Calculated properties

Ga2Ca3O5Cl2 (space group I4/mmm), +1% uniaxial deformation along [110] by PBE+D3(BJ) → average lateral strain -0.295 %